orthorhombic Pt₃BiSb₂ (Cmcm) by GGA-PBEsol → ΔEf -0.4 eV atom⁻¹
orthorhombic C₄H₁₂Si (Pnma), under an applied pressure of 2 GPa by rVV10 → calculated lowest direct band-gap energy E_dir 5.986 eV
Nb2O5 (C2/m), +3.38% shear strain between [100] and [010] by PET-OMAD-S (machine-learned potential) → E_strain 2.026 meV atom⁻¹, τ 1.054 GPa
monoclinic ordered In₀.₆Ga₀.₄P (C2) by r²SCAN → lattice parameter a 12.74 Å, unit-cell parameter b 5.724 Å, unit cell dimension c 9.015 Å, ρ 4.539 g cm⁻³, average distance from each atom to its closest neighbor 2.422 Å, cell angle beta (conventional cell) 134.7 °
monoclinic Cu₂ZnSiTe₃S (Pc) by PET-MAD-S 1.6+D3(BJ) (machine-learned potential) → minimum optical phonon frequency ω_min at the Γ point (imaginary modes negative) 41.16 cm⁻¹
orthorhombic NiAgCuAl (Pmmm) by r²SCAN → density of states within about 0.2 eV of the Fermi energy 0.410 states/eV per atom, average Fermi velocity 6.148 10⁵ m/s
ScRh4In3 (R-3m) by HSEsol (remark: doubtful: the average over energy may be far from the value at the Fermi level itself, and can even change the other way) → density of states within about 0.2 eV of the Fermi energy 0.273 states/eV per atom
tetragonal AuAg (I4₁/amd), input structure in space group I41/amd by EAM (force field) → elastic modulus C44 53.20 GPa, ν_VRH 0.387, polycrystalline P-wave velocity 3.493 km/s, isotropic aggregate VS 1.499 km/s, Debye temperature derived from elastic moduli 197.2 K
monoclinic BaNaBiS₃ (P2₁/m), lattice fixed to that of BaAgBiS₃ by SCAN → calculated bandgap 1.8 eV
ErIrSi3 (I4mm), -0.8% uniaxial strain along [001] by r²SCAN → density of states within about 0.2 eV of the Fermi energy 1.105 states/eV per atom, spin polarization P close to the Fermi level -78.93 %, largest single-site spin moment (m_max) 2.568 Bohr magnetons, E_strain 0.650 meV atom⁻¹, uniaxial stress (tension positive) -1.473 GPa
C14H22CuN4 (P-1), at 0.5 GPa by LDA (remark: doubtful) → electron effective mass m* 4.70 m₀
trigonal In₅AlAs₄Sb₂ (P3m1) by PET-OMAD-S (machine-learned potential) → GH 22.69 GPa, Young's modulus (Voigt–Reuss–Hill average) 59.09 GPa, elastic modulus C11 82.49 GPa, elastic modulus C12 34.20 GPa, elastic modulus C13 30.13 GPa, elastic modulus C33 93.96 GPa